Calculations on a $\mathrm{Ru_{Cu}}$ center in chalcostibite CuSbS$_{2}$ (sublattice concentration 1/8) with hybrid DFT (HSE06) (remark: doubtful: it includes the strain energy of another functional's geometry) yield a substitution energy of 1.84 eV.